Simulation summary

Calculations on Rh(C2H4)2Cp adsorbed on Rh(111) precovered with 7.6 CO per nm² (A = 1.57 nm²) with rev-vdW-DF2 (remark: this method missed its lab check on clean surfaces) yield a formation energy (against Rh(C2H4)2Cp(g)) of -2.17 eV and a change in E_ads with respect to the pristine surface (positive = less strongly bound) of -0.77 eV.